First-principles data

* β-Zr2N2S, As at the S position, dopant: As, 25%: PBE (remark: doubtful) net spin moment of the cell 0.102 μB, largest spin moment on one atom 0.051 μB
* LuScTi2O7 (C2), V substituting for Ti, 25% V: PBEsol net spin moment of the cell 1 μB, largest spin moment on one atom 0.837 μB